Simulation summary

clean Cu(111) surface, TiBr4 adsorbed on a full inhibitor layer of butanethiol (bound by BuSH → C4H9S* + ½ H2; 6.1 per nm²), less one molecule per cell,, 1.48 nm² cell, gas at 10 Pa
functional: transition-state theory on r2SCAN+rVV10
remark: not checked against measurements; with estimated vibrations
log10 θeq of the intact molecule at 400 °C, neglecting reactions: -7.4

hydroxylated (-111) surface of monoclinic HfO2 with terminal and bridging OH coverages of 2.3 and 2.3 nm⁻², respectively, tetrakis(dimethylamido)hafnium adsorbed on a full inhibitor layer of (dimethylamino)trimethylsilane (bound by SiMe3(NMe2) + H* → SiC3H9* + C2H7N; 3.1 per nm²), less one molecule per cell,, 1.31 nm² cell, gas at 10 Pa
functional: transition-state theory on HSE06-D3(BJ)//r2SCAN+rVV10
remark: not checked against measurements; the reference layer relaxed to a lower form; with estimated vibrations
log10 θeq of the intact molecule at 250 °C, neglecting reactions: -8.0

clean (100)-oriented TiN surface, tricarbonyl(trimethylenemethane)ruthenium adsorbed on a full inhibitor layer of isopropanol (bound by iPrOH → C3H7O* + ½ H2; 5.0 per nm²), less one molecule per cell,, 1.78 nm² cell, gas at 10 Pa
functional: transition-state theory on rev-vdW-DF2//r2SCAN+rVV10
remark: not checked against measurements; its electronic state is in doubt; with estimated vibrations
log10 θeq of the intact molecule at 250 °C, neglecting reactions: -10.0

amorphous SiO2 functionalized with 4.1 Si-CH3 groups per square nanometer, bis(ethylbenzene)molybdenum adsorbed, 1.45 nm² cell, gas at 10 Pa
functional: transition-state theory on rev-vdW-DF2//r2SCAN+rVV10
remark: not checked against measurements; one patch of a glass that a learned potential made; the slab may have a lower form
log10 θeq of the intact molecule at 250 °C, neglecting reactions: -8.8

clean Ru(0001) surface, TiI4 adsorbed on a full inhibitor layer of aniline (bound by aniline → C6H6N* + ½ H2; 1.9 per nm²), 1.57 nm² cell, gas at 10 Pa
functional: transition-state theory on rev-vdW-DF2//r2SCAN+rVV10
remark: not checked against measurements; with estimated vibrations
log10 θeq of the intact molecule at 400 °C, neglecting reactions: 0.0

bare Mo(110), MoCl5 adsorbed on a full inhibitor layer of benzoic acid (bound by PhCOOH → C7H5O2* + ½ H2; 2.0 per nm²), less one molecule per cell,, 1.54 nm² cell, gas at 10 Pa
functional: transition-state theory on r2SCAN+rVV10
remark: not checked against measurements; the adsorbed precursor has a lower state, perhaps behind a barrier; with estimated vibrations
log10 θeq of the intact molecule at 400 °C, neglecting reactions: 0.0

clean W(110) surface, trimethylaluminium adsorbed on a full inhibitor layer of butanethiol (bound by BuSH → C4H9S* + ½ H2; 6.1 per nm²), less one molecule per cell,, 1.48 nm² cell, gas at 10 Pa
functional: transition-state theory on optB88-vdW//r2SCAN+rVV10
remark: not checked against measurements; the reference layer relaxed to a lower form; with estimated vibrations
log10 θeq of the intact molecule at 250 °C, neglecting reactions: -7.3

model of the native oxide film on cobalt, wurtzite CoO(0001) with bridging OH at a surface density of 5.7 nm⁻², tetrakis(dimethylamido)hafnium adsorbed on a full inhibitor layer of butylphosphonic acid (bound by BuPO3H2 → PC4H10O3* + H*; 2.8 per nm²), 1.40 nm² cell, gas at 10 Pa
functional: transition-state theory on r2SCAN+rVV10
remark: not checked against measurements; with estimated vibrations
log10 θeq of the intact molecule at 250 °C, neglecting reactions: -6.7